Computed values

Compound & Symmetry & System & Theory & Result \\
\hline
Au1 Ti1 V2 & F-43m & - & vdW-DF-C09 & density of states within about 0.2 eV of the Fermi energy 1.240 states/eV per atom; average vF 2.211 10⁵ m/s \\
In5 N3 P2 & R3m & - & r2SCAN & density of states within about 0.2 eV of the Fermi energy 0.065 states/eV per atom \\
ZnAg3 & Pm-3m & - & r2SCAN & density of states within about 0.2 eV of the Fermi energy 0.257 states/eV per atom; average vF 13.13 10⁵ m/s \\
NbPS & Immm & - & r2SCAN & density of states within about 0.2 eV of the Fermi energy 0.514 states/eV per atom \\
rock-salt indium(II) telluride & - & -3% [111] uniaxial strain, lateral dimensions fixed & MS2 & density of states within about 0.2 eV of the Fermi energy 0.434 states/eV per atom; average vF 10.54 10⁵ m/s; strain energy Es 5.770 meV atom⁻¹; stress along the uniaxial loading direction (positive for tension) -1.964 GPa \\
Ga1 Si3 W2 & P4mm & - & HSE06 & density of states within about 0.2 eV of the Fermi energy 0.262 states/eV per atom \\
Cu2 Ni3 Y1 & P6/mmm & - & BEEF-vdW & density of states within about 0.2 eV of the Fermi energy 0.697 states/eV per atom \\
AuPt2Zn & I-4m2 & - & rVV10 & density of states within about 0.2 eV of the Fermi energy 0.583 states/eV per atom; average vF 4.295 10⁵ m/s \\
Rh4 W1 & I4/mmm & - & LAK & density of states within about 0.2 eV of the Fermi energy 1.071 states/eV per atom \\
Ba2YZrO6 & C2/m & -1.2% biaxial strain in the (001) plane & HSE06 & density of states within about 0.2 eV of the Fermi energy 0.707 states/eV per atom; strain energy Es 2.536 meV atom⁻¹; mean in-plane stress (negative in compression) -2.217 GPa \\
L12 Pt3Ag & Pm-3m & +2.4% biaxial strain in the (001) plane, other dimensions held & SCAN & density of states within about 0.2 eV of the Fermi energy 0.886 states/eV per atom; average vF 4.072 10⁵ m/s \\
tricopper nitride (Cu₃N) & P6₃22 & using the Ni₃N cell parameters & LDA & density of states within about 0.2 eV of the Fermi energy 0.369 states/eV per atom \\